AsGa4NP2 [Amm2], at 8 GPa | GFN1-xTB (tight binding) | volume per atom: 18.6 Å3/atom
stannite Ag2CdS4Sn | DFT (r2SCAN) | E_f: -0.45 eV per atom [experiment: Ag2CdS4Sn (phase not stated): formation enthalpy -383.3 kJ/mol, or -0.4966 eV/atom (298 K)]